Calculated properties

We ran r2SCAN+rVV10 on the band of the skeletal bend at CH bonded to two C (mixed with the C-C stretch of CH bonded to two C; bend of CH bonded to two C; the highest in wavenumber of 3 such; one mode per cell) at the reacting site after the step OH* + aniline → NHPh* + H2O on hydroxyl-terminated monoclinic HfO2(-111) with 2.3 terminal and 2.3 bridged OH per nm² (supercell cross-section 1.3 nm²) (remark: such values missed their lab check in r2SCAN+rVV10; the product may have lower forms) and found that its harmonic wavenumber is 850 cm-1.
When the reaction Ru(acac)3(g) + 33/17 BH3(g) → Ru(s) + 33/17 BH2OC(CH3)(CHC(CH3)(O))(g) + 15/17 CH3CHO(g) + 1.456 C2H4(g) + 0.6176 CO2(g) (acac: acetylacetonate) is calculated with rev-vdW-DF2 (remark: this method missed its lab check, putting depositions too far uphill), the electronic reaction energy is -3.26 eV, the reaction free energy with each gas at 1 bar (200 °C) is -4.78 eV, the reaction free energy with each gas at 1 bar (300 °C) is -5.10 eV and the reaction free energy with each gas at 1 bar (400 °C) is -5.42 eV.
We ran r2SCAN + harmonic transition-state theory on an O vacancy near the interface of amorphous HfO2 on amorphous InGaZn4O7 (6.7 Å into the amorphous InGaZn4O7 from interface 1, total charge +1, reaction: H in the O vacancy → the vacancy + H on a nearby anion) (remark: one path at one site in one model; only H's modes are counted; no tunnelling; not checked against measurements) and found that its kinetic isotope effect on the forward rate, hydrogen over deuterium (at 125 °C) is 2.1 and its kinetic isotope effect on the forward rate, hydrogen over deuterium (at 400 °C) is 1.7.
We ran ωB97M(2)//PBE0-D3(BJ) on the gas-phase reaction TaCl4(OEt) → TaHCl4 + MeCHO (remark: not checked against measurements) and found that its reaction enthalpy at 298 K is 223.0 kJ/mol.
When the gas-phase reaction GeF4(AsH3) → GeF4 + AsH3 is calculated with ωB97M(2)//PBE0-D3(BJ) (remark: not checked against measurements; a ligand is only loosely held), the bond dissociation enthalpy at 298 K is 5.5 kJ/mol.
When interstitial Fe in 4H-SiC (4H polytype, charge 0, spin 1, about C3v symmetry, nucleus: Fe with 4 C at 1.83 to 2.05 Å and 6 Si at 2.21 to 2.33 Å, part of the defect and with the most spin) is calculated with HSE, the net spin on the atom (in its Voronoi cell) is 1.678 electrons, the net s spin on the atom (in its PAW sphere) is 0.008 electrons, the net p spin on the atom (in its PAW sphere) is 0.027 electrons and the net d spin on the atom (in its PAW sphere) is 1.630 electrons.
When a C atom (in C3H6O; bonded to 3 H and C; C-C 1.51 Å) of reacted acetone (inserted into a surface Si-O bond) on amorphous SiO2 with 4.1 OH groups/nm² (coverage = 0.69/nm2) is calculated with r2SCAN+rVV10 (remark: one small patch, and a learned potential made the glass; the surface is metastable, as it has a lower form; other products may be lower), the bond length C-H is 1.09 Å and the height above the adsorbate-free surface's top heavy atom is 0.2 Å.
When aqueous [Fe(C2H6O7P2)(OH)(H2O)3] (octahedral, sextet, ligand bound by 2 phosphoryl O, protonated at alcohol O and phosphoryl O ×2; ligand, in any protonation state: 1-hydroxyethane-1,1-diphosphonate) is calculated with B3LYP-D4/C-PCM with no outer waters, the shortest bond length from Fe to the ligand's phosphoryl O is 1.950 Å, the longest bond length from Fe to the ligand's phosphoryl O is 2.080 Å, the bond length from Fe to hydroxide is 1.853 Å, the shortest bond length from Fe to water is 2.146 Å and the longest bond length from Fe to water is 2.165 Å.